Computed values

ScGaAl₃N₅ (Imm2, No. 44) | PET-OMat-S (machine-learned potential) | enthalpy of formation: -1.26 eV per atom
SrSnSO6 (P312) | PBE0-1/3 | lowest zone-center optical phonon frequency (negative if imaginary): 132.7 cm⁻¹
RhTeS₂ (C2/m, No. 12), +1.6% (001) biaxial strain | HISS | density of states N(E) averaged over approximately EF ± 0.2 eV: 0.251 states/eV per atom | average vF: 7.083 10⁵ m/s | strain energy per atom: 6.622 meV atom⁻¹ | average in-plane stress (σxx + σyy)/2 (tensile > 0): 3.122 GPa
SrAgPdSi2 (I-4m2) | HSE06 | density of states N(E) averaged over approximately EF ± 0.2 eV: 0.326 states/eV per atom | G_VRH: 44.76 GPa | Young's modulus E in the Hill approximation: 115.2 GPa | elastic constant C11: 148.7 GPa | elastic constant C12: 37.12 GPa | elastic constant C13: 73.92 GPa
lutetium(III) selenide (C2/c, No. 15) | r²SCAN+SOC | relative total energy (R-3c phase taken as zero): -4.73 meV atom⁻¹
Si₂CGe (Fmm2, No. 42) | GFN1-xTB (tight binding) | calculated energy band gap: 0.00 eV
La₂AuSi (Amm2, No. 38) | HISS+SOC | calculated energy band gap: 0.00 eV
Ta₂CoAl₃ (R-3m, No. 166), at p = 10 GPa | r2SCAN | density of states N(E) averaged over approximately EF ± 0.2 eV: 0.712 states/eV per atom | Drude plasma energy ħω_p averaged over directions: 3.566 eV | free-carrier plasma energy in the ab plane: 3.466 eV | ωp ∥ c: 3.757 eV | direction-averaged ρλ: 13.51 10⁻¹⁶ Ω m² | basal-plane resistivity scaling figure of merit (ρ0λ): 14.37 10⁻¹⁶ Ω m²
CaLuS₂ (R-3m, No. 166) | rev-vdW-DF2 | density of states N(E) averaged over approximately EF ± 0.2 eV: 0.313 states/eV per atom | average vF: 7.075 10⁵ m/s
Ti2AgPdGa2 (P-6m2), at 12 GPa | LDA | density of states N(E) averaged over approximately EF ± 0.2 eV: 0.651 states/eV per atom
ordered Hf₀.₅Zr₀.₅O₂ (P2₁/m, No. 11) | r2SCAN | enthalpy of formation: -3.84 eV per atom
In4GaAsSb4 (Imm2), +2.4% biaxial strain in the (001) plane | LDA | strain energy per atom: 7.020 meV atom⁻¹ | average in-plane stress (σxx + σyy)/2 (tensile > 0): 1.496 GPa
CoNi₄ (Immm, No. 71) | HSE06 | magnetization M: 1.13 μB per atom
CoCu₅ (C2/m, No. 12) | PBEsol+DMFT | calculated energy band gap: 0.00 eV
Au₂AlGaSSe₃ (P1, No. 1) | PBEsol | enthalpy of formation: -0.41 eV per atom
Si₂CN₄ (Aea2, No. 41), uniaxially strained by -1.2% along [100] | PBEsol | strain energy per atom: 0.799 meV atom⁻¹ | uniaxial stress σ (positive in tension): -1.579 GPa
ordered In₀.₅Al₀.₅P (P-4m2, No. 115), +1.5% (100) biaxial strain | LDA | strain energy per atom: 4.859 meV atom⁻¹ | average in-plane stress (σxx + σyy)/2 (tensile > 0): 2.298 GPa
molybdenum mononitride (P6₃/mmc, No. 194), +2.4% (11-20) biaxial strain | PBEsol | density of states N(E) averaged over approximately EF ± 0.2 eV: 0.407 states/eV per atom | strain energy per atom: 27.59 meV atom⁻¹ | average in-plane stress (σxx + σyy)/2 (tensile > 0): 17.99 GPa
VPd₅Zn (P4/mmm, No. 123) | HSE06 | bulk modulus B0: 157 GPa
Ba₂Al₄Si₃As (P-4m2, No. 115) | PBEsol | ρ(300 K): 25.4 μΩ cm
LaSeO₃F (P-1, No. 2), uniaxially strained by -1.5% along [001] | r2SCAN | calculated minimum direct energy gap: 4.720 eV
Na₂LiO₃ (Cm, No. 8) | MACE-MPA-0 (machine-learned potential) | bulk modulus B0: 45 GPa
NiAs-type magnesium selenide, +0.75% (0001) biaxial strain | r²SCAN+D3(BJ) | calculated energy band gap: 3.17 eV [measured: unstrained MgSe (zinc blende, F-43m): band gap = 4.05 eV (300 K)]
Sr₂Hf₃O₈ (C2/m, No. 12) | PBEsol | static k value: 15.0
Sn₈S₃SeTe₄ (R-3m, No. 166) | PBEsol (remark: without LO-TO splitting) | highest phonon wavenumber at q = 0 (without LO–TO splitting): 156 cm⁻¹
EuPd2Pt2Ag (Imm2) | SevenNet-0 (machine-learned potential) | atomic volume: 18.6 Å3/atom
HfMoNb₂Ge₂ (I4mm, No. 107) | PBEsol | enthalpy of formation: -0.37 eV per atom
LuAlNb₂O₈ (Cm, No. 8) | r2SCAN | calculated energy band gap: 3.58 eV
HfZrHg2 (P4mm) | r²SCAN+SOC | enthalpy of formation: -0.16 eV per atom
W₂Mo₂Al₃Pt (Cmm2, No. 35) | LDA (remark: doubtful: it includes the strain energy of another functional's geometry) | enthalpy of formation: -0.16 eV per atom
NbCuRhAl (P4mm, No. 99) | PBEsol | elastic constant C13: 148.9 GPa | elastic constant C33: 260.9 GPa | elastic constant C44: 130.8 GPa | Drude plasma energy ħω_p averaged over directions: 4.954 eV | free-carrier plasma energy in the ab plane: 5.392 eV | ωp ∥ c: 3.932 eV
Zn₂CdHg₃O₆ (P1, No. 1) | PBEsol | enthalpy of formation: -0.76 eV per atom